LDA (VWN) gives PtNiAl3 (P3m1, trigonal) a theoretical energy gap of 0.0 eV.
When unstrained SiC (2H, P63mc) is measured, the band gap is 3.33 eV. r²SCAN predicts that 2H-SiC (P63mc) (+1.6% biaxial strain in the (0001) plane) has a theoretical energy gap of 2.8 eV.